Computed values

According to MACE-MPA-0+D3(BJ) (machine-learned potential), Hf$_{2}$SnGeO$_{8}$ in I$\bar{4}$m2 has a bulk modulus B$_{0}$ of 200 GPa. At the PBEsol+DMFT level, Mn at the Mg position in Mg$_{2}$FeO$_{4}$ in I4$_{1}$/amd (1 in 8) shows a highest long-lived on-site d-electron moment in the paramagnetic (PM) phase of 4.585 μB and a maximum instantaneous local moment of a d shell of 4.627 μB. According to PET-OMat-S (machine-learned potential), Hg$_{2}$Mg$_{2}$S$_{3}$Te in P4mm has a mean atomic volume of 23.5 Å3/atom. At the HSEsol level, the (001) surface of CoCu2Al8 in C2/m (5.0 Å film) shows an electronic DOS in a window of about ±0.2 eV centered on the Fermi energy of 0.308 states/eV per atom.